Simulation summary

## amorphous Al66Y34 oxide
r2SCAN+rVV10 results
remark: a learned potential made the glass; this method failed its lab check; its conductivities tend to be low
κAF at 600 K: 1.27 W/(m·K)

## glassy Hf25.3Y12.4O48.6N13.7
r2SCAN+rVV10 results
remark: a learned potential made the glass; this method failed its lab check; its conductivities tend to be low
κAF at 100 K: 0.415 W/(m·K)
κAF at 150 K: 0.563 W/(m·K)
κAF at 200 K: 0.672 W/(m·K)
κAF at 250 K: 0.750 W/(m·K)
κAF at 400 K: 0.873 W/(m·K)
κAF at 500 K: 0.910 W/(m·K)

## amorphous Ti89Ta11 oxide
r2SCAN+rVV10 results
remark: a learned potential made the glass; this method failed its lab check; its conductivities tend to be low
κAF at 100 K: 0.473 W/(m·K)
κAF at 150 K: 0.704 W/(m·K)
κAF at 200 K: 0.876 W/(m·K)
κAF at 250 K: 1.00 W/(m·K)
κAF at 400 K: 1.21 W/(m·K)
κAF at 500 K: 1.27 W/(m·K)

## amorphous Si59C30H11 at 2.535 g/cm³
r2SCAN+rVV10 results
remark: a learned potential made the glass; this method failed its lab check; its conductivities tend to be low
κAF at 600 K: 0.948 W/(m·K)

## glassy Nb-Ti-W-Zr-O (cation ratio Nb:Ti:W:Zr = 38:28:18:16)
r2SCAN+rVV10 results
remark: a learned potential made the glass; this method failed its lab check; its conductivities tend to be low
κAF at 600 K: 0.881 W/(m·K)

## glassy germanium-antimony-selenium (16 at.% Ge, 20 at.% Sb and 64 at.% Se)
r2SCAN+rVV10 results
remark: a learned potential made the glass; this method failed its lab check; its conductivities tend to be low
κAF at 100 K: 0.133 W/(m·K)
κAF at 150 K: 0.141 W/(m·K)
κAF at 200 K: 0.145 W/(m·K)
κAF at 250 K: 0.147 W/(m·K)
κAF at 400 K: 0.149 W/(m·K)
κAF at 500 K: 0.150 W/(m·K)

## glassy SiN0.852 (2.782 g/cc)
r2SCAN+rVV10 results
remark: a learned potential made the glass; this method failed its lab check; its conductivities tend to be low
κAF at 600 K: 1.38 W/(m·K)

## amorphous As43S57
r2SCAN+rVV10 results
remark: a learned potential made the glass; this method failed its lab check; its conductivities tend to be low
κAF at 600 K: 0.193 W/(m·K)

## glassy Si0.146C0.854:H (11 at.% H, 2.265 g/cc)
r2SCAN+rVV10 results
remark: a learned potential made the glass; this method failed its lab check; its conductivities tend to be low
κAF at 100 K: 0.387 W/(m·K)
κAF at 150 K: 0.638 W/(m·K)
κAF at 200 K: 0.852 W/(m·K)
κAF at 250 K: 1.02 W/(m·K)
κAF at 400 K: 1.35 W/(m·K)
κAF at 500 K: 1.47 W/(m·K)

## amorphous Hf68Ta32 oxide
r2SCAN+rVV10 results
remark: a learned potential made the glass; this method failed its lab check; its conductivities tend to be low
κAF at 100 K: 0.392 W/(m·K)
κAF at 150 K: 0.540 W/(m·K)
κAF at 200 K: 0.655 W/(m·K)
κAF at 250 K: 0.741 W/(m·K)
κAF at 400 K: 0.885 W/(m·K)
κAF at 500 K: 0.931 W/(m·K)

## glassy Hf-Si-Sr-O (cation ratio Hf:Si:Sr = 52:32:16)
r2SCAN+rVV10 results
remark: a learned potential made the glass; this method failed its lab check; its conductivities tend to be low
κAF at 100 K: 0.317 W/(m·K)
κAF at 150 K: 0.414 W/(m·K)
κAF at 200 K: 0.485 W/(m·K)
κAF at 250 K: 0.537 W/(m·K)
κAF at 400 K: 0.626 W/(m·K)
κAF at 500 K: 0.656 W/(m·K)

## glassy Si26.2Ca13.5O48.8N11.4
r2SCAN+rVV10 results
remark: a learned potential made the glass; this method failed its lab check; its conductivities tend to be low
κAF at 600 K: 1.04 W/(m·K)

## amorphous Ge18As5Te40S37
r2SCAN+rVV10 results
remark: a learned potential made the glass; the alloy has partly unmixed; this method failed its lab check; its conductivities tend to be low
κAF at 100 K: 0.119 W/(m·K)
κAF at 150 K: 0.126 W/(m·K)
κAF at 200 K: 0.130 W/(m·K)
κAF at 250 K: 0.132 W/(m·K)
κAF at 400 K: 0.135 W/(m·K)
κAF at 500 K: 0.135 W/(m·K)

## glassy B0.216C0.784:H (49 at.% H, 1.324 g/cc)
r2SCAN+rVV10 results
remark: a learned potential made the glass; this method failed its lab check; its conductivities tend to be low
κAF at 100 K: 0.266 W/(m·K)
κAF at 150 K: 0.366 W/(m·K)
κAF at 200 K: 0.446 W/(m·K)
κAF at 250 K: 0.510 W/(m·K)
κAF at 400 K: 0.642 W/(m·K)
κAF at 500 K: 0.696 W/(m·K)

## glassy Ta-Al-Ba-O (cation ratio Ta:Al:Ba = 62:27:11)
r2SCAN+rVV10 results
remark: a learned potential made the glass; this method failed its lab check; its conductivities tend to be low
κAF at 600 K: 0.737 W/(m·K)

## glassy Al-Hf-Sc-O (cation ratio Al:Hf:Sc = 62:24:14)
r2SCAN+rVV10 results
remark: a learned potential made the glass; this method failed its lab check; its conductivities tend to be low
κAF at 100 K: 0.424 W/(m·K)
κAF at 150 K: 0.654 W/(m·K)
κAF at 200 K: 0.834 W/(m·K)
κAF at 250 K: 0.968 W/(m·K)
κAF at 400 K: 1.19 W/(m·K)
κAF at 500 K: 1.27 W/(m·K)

## glassy Si21.5Mg15.9La3.3O50.5N8.9
r2SCAN+rVV10 results
remark: a learned potential made the glass; this method failed its lab check; its conductivities tend to be low
κAF at 100 K: 0.452 W/(m·K)
κAF at 150 K: 0.659 W/(m·K)
κAF at 200 K: 0.805 W/(m·K)
κAF at 250 K: 0.908 W/(m·K)
κAF at 400 K: 1.08 W/(m·K)
κAF at 500 K: 1.14 W/(m·K)

## amorphous Si65Mg35 oxide
r2SCAN+rVV10 results
remark: a learned potential made the glass; this method failed its lab check; its conductivities tend to be low
κAF at 100 K: 0.477 W/(m·K)
κAF at 150 K: 0.681 W/(m·K)
κAF at 200 K: 0.821 W/(m·K)
κAF at 250 K: 0.920 W/(m·K)
κAF at 400 K: 1.09 W/(m·K)
κAF at 500 K: 1.15 W/(m·K)

## glassy (Sn0.78Ge0.22)O2
r2SCAN+rVV10 results
remark: a learned potential made the glass; this method failed its lab check; its conductivities tend to be low
κAF at 100 K: 0.409 W/(m·K)
κAF at 150 K: 0.545 W/(m·K)
κAF at 200 K: 0.640 W/(m·K)
κAF at 250 K: 0.708 W/(m·K)
κAF at 400 K: 0.816 W/(m·K)
κAF at 500 K: 0.849 W/(m·K)

## amorphous Si57Ca22Al21 oxynitride with 21% N
r2SCAN+rVV10 results
remark: a learned potential made the glass; this method failed its lab check; its conductivities tend to be low
κAF at 600 K: 1.15 W/(m·K)

## glassy SiC1.564 (2.719 g/cc)
r2SCAN+rVV10 results
remark: a learned potential made the glass; this method failed its lab check; its conductivities tend to be low
κAF at 600 K: 1.51 W/(m·K)

## glassy arsenic-selenium-sulfur (45 at.% As, 21 at.% Se and 34 at.% S)
r2SCAN+rVV10 results
remark: a learned potential made the glass; this method failed its lab check; its conductivities tend to be low
κAF at 100 K: 0.134 W/(m·K)
κAF at 150 K: 0.144 W/(m·K)
κAF at 200 K: 0.148 W/(m·K)
κAF at 250 K: 0.151 W/(m·K)
κAF at 400 K: 0.154 W/(m·K)
κAF at 500 K: 0.155 W/(m·K)

## amorphous Hf71Ta12Al10Zr7 oxide
r2SCAN+rVV10 results
remark: a learned potential made the glass; this method failed its lab check; its conductivities tend to be low
κAF at 600 K: 0.986 W/(m·K)

## glassy indium-selenium (9 at.% In and 91 at.% Se)
r2SCAN+rVV10 results
remark: a learned potential made the glass; this method failed its lab check; its conductivities tend to be low
κAF at 600 K: 0.137 W/(m·K)

## glassy In-Si-Ga-W-O (cation ratio In:Si:Ga:W = 61:21:11:7)
r2SCAN+rVV10 results
remark: a learned potential made the glass; this method failed its lab check; its conductivities tend to be low
κAF at 100 K: 0.393 W/(m·K)
κAF at 150 K: 0.509 W/(m·K)
κAF at 200 K: 0.586 W/(m·K)
κAF at 250 K: 0.640 W/(m·K)
κAF at 400 K: 0.725 W/(m·K)
κAF at 500 K: 0.752 W/(m·K)

## glassy Al/Nb-doped Ta2O5 (12 cation % Al and 8 cation % Nb)
r2SCAN+rVV10 results
remark: a learned potential made the glass; this method failed its lab check; its conductivities tend to be low
κAF at 600 K: 0.795 W/(m·K)

## amorphous Si86Ca14 oxynitride with 59% N
r2SCAN+rVV10 results
remark: a learned potential made the glass; this method failed its lab check; its conductivities tend to be low
κAF at 100 K: 0.439 W/(m·K)
κAF at 150 K: 0.673 W/(m·K)
κAF at 200 K: 0.847 W/(m·K)
κAF at 250 K: 0.976 W/(m·K)
κAF at 400 K: 1.21 W/(m·K)
κAF at 500 K: 1.29 W/(m·K)

## amorphous Ti74Nb20Ta6 oxide
r2SCAN+rVV10 results
remark: a learned potential made the glass; this method failed its lab check; its conductivities tend to be low
κAF at 100 K: 0.485 W/(m·K)
κAF at 150 K: 0.714 W/(m·K)
κAF at 200 K: 0.881 W/(m·K)
κAF at 250 K: 1.00 W/(m·K)
κAF at 400 K: 1.20 W/(m·K)
κAF at 500 K: 1.26 W/(m·K)

## amorphous Ge15Te78Se7
r2SCAN+rVV10 results
remark: a learned potential made the glass; this method failed its lab check; its conductivities tend to be low
κAF at 600 K: 0.129 W/(m·K)

## amorphous Si69Al16Ti15 oxide
r2SCAN+rVV10 results
remark: a learned potential made the glass; this method failed its lab check; its conductivities tend to be low
κAF at 100 K: 0.429 W/(m·K)
κAF at 150 K: 0.593 W/(m·K)
κAF at 200 K: 0.708 W/(m·K)
κAF at 250 K: 0.791 W/(m·K)
κAF at 400 K: 0.942 W/(m·K)
κAF at 500 K: 0.998 W/(m·K)

## glassy Zn-Hf-Ga-O (cation ratio Zn:Hf:Ga = 73:20:7)
r2SCAN+rVV10 results
remark: a learned potential made the glass; this method failed its lab check; its conductivities tend to be low
κAF at 100 K: 0.416 W/(m·K)
κAF at 150 K: 0.537 W/(m·K)
κAF at 200 K: 0.621 W/(m·K)
κAF at 250 K: 0.679 W/(m·K)
κAF at 400 K: 0.768 W/(m·K)
κAF at 500 K: 0.795 W/(m·K)

## glassy La/Al-doped Ta2O5 (14 cation % La and 7 cation % Al)
r2SCAN+rVV10 results
remark: a learned potential made the glass; this method failed its lab check; its conductivities tend to be low
κAF at 100 K: 0.338 W/(m·K)
κAF at 150 K: 0.447 W/(m·K)
κAF at 200 K: 0.526 W/(m·K)
κAF at 250 K: 0.585 W/(m·K)
κAF at 400 K: 0.686 W/(m·K)
κAF at 500 K: 0.720 W/(m·K)